TaW2Ti4Cu2 [C2/m] by MACE-MPA-0 (machine-learned potential) => wavenumber of the lowest-lying optical phonon at the Brillouin zone centre (negative if imaginary) 81.17 1/cm